{"formula": "In2Ga4Te3S3", "sg": "Cm, monoclinic", "xc": "LDA", "remark": "doubtful: it includes the strain energy of another functional's geometry", "formation energy [eV per atom]": -0.44}
{"formula": "C8H2F4O4", "sg": "C2/m, monoclinic", "xc": "vdW-DF2", "remark": "doubtful: it includes the strain energy of another functional's geometry", "formation energy [eV per atom]": -0.94}
{"formula": "half-Heusler TiNiGe", "sg": "F-43m, cubic", "xc": "r2SCAN", "formation energy [eV per atom]": -0.75}
{"formula": "BaCaSnO4", "sg": "Cmc21, orthorhombic", "xc": "PBEsol", "formation energy [eV per atom]": -2.46}
{"formula": "CeCuPO", "sg": "R-3m, rhombohedral", "xc": "PBEsol", "formation energy [eV per atom]": -1.84}
{"formula": "MgIn2SnN4", "sg": "I-42m, tetragonal", "xc": "RPA@r²SCAN", "formation energy [eV per atom]": -0.24}
{"formula": "Co2Fe5Pd", "sg": "Imm2, orthorhombic", "xc": "PBEsol", "formation energy [eV per atom]": 0.15}
{"formula": "La3LuSc2O9", "sg": "P3m1, trigonal", "xc": "MACE-MPA-0 (machine-learned potential)", "formation energy [eV per atom]": -3.51}
{"formula": "C8H24Cl2AuN4O8", "sg": "P-1, triclinic", "xc": "PBEsol+D3(BJ)", "remark": "doubtful: it includes the strain energy of another functional's geometry", "formation energy [eV per atom]": -0.23}
{"formula": "ordered MnS0.75Se0.25", "sg": "P3m1, trigonal", "xc": "r2SCAN", "remark": "doubtful: it includes the strain energy of another functional's geometry", "formation energy [eV per atom]": -0.99}
{"formula": "Nb3Ru5Ni4", "sg": "Pmmm, orthorhombic", "xc": "MACE-MPA-0 (machine-learned potential)", "formation energy [eV per atom]": -0.20}
{"formula": "SrTe3", "sg": "P-421m, tetragonal", "xc": "r2SCAN", "formation energy [eV per atom]": -0.93}
{"formula": "Zr8Au2GaPd", "sg": "P422, tetragonal", "xc": "PET-OMat-S (machine-learned potential)", "formation energy [eV per atom]": -0.43}
{"formula": "LaP2", "sg": "Fm-3m, cubic", "xc": "RPA@r²SCAN", "formation energy [eV per atom]": -0.24}
{"formula": "Zr3VCN3", "sg": "P4/mmm, tetragonal", "xc": "MACE-MPA-0 (machine-learned potential)", "remark": "not the ground state", "formation energy [eV per atom]": -1.35}
{"formula": "CsTaCl6", "sg": "F-43m, cubic", "xc": "LDA", "formation energy [eV per atom]": -2.02, "experimental value": "CsTaCl6 (phase not stated): formation enthalpy = -1410 kJ/mol, or -1.8267 eV/atom (single crystal, 298 K)"}